First-principles data

Task: estimate the LDA result for Ba3TaNbO8 [R3m].
Answer: electron band mass 0.43 mₑ

Task: estimate the PBE result for Cd3SSeTe [Imm2].
Answer: electron band mass 0.06 mₑ